HfC (Fm3̄m, no. 225), vacancy-assisted Zn migration, C-site substitutional–vacancy pair, vacancy also on the C site by PBEsol on r²SCAN geometries (remark: not checked against measurements; activation energies built on it missed their lab check) => activation energy for migration in three dimensions 3.68 eV, energy of the highest solute–vacancy exchange transition state above the lowest-energy solute–vacancy pair 2.08 eV
gaseous RuEt(CO)2, name: dicarbonyl(ethyl)ruthenium by binary-encounter-Bethe (BEB) theory on G0W0 levels//ωB97X-D3(BJ) (remark: not checked against measurements) => total ionization cross section at an incident electron energy of 10 eV 0.601 Å², total ionization cross section at an incident electron energy of 12 eV 1.71 Å², total ionization cross section at an incident electron energy of 15 eV 3.39 Å², total ionization cross section at an incident electron energy of 20 eV 7.21 Å², total ionization cross section at an incident electron energy of 30 eV 12.9 Å², total ionization cross section at an incident electron energy of 50 eV 17.6 Å²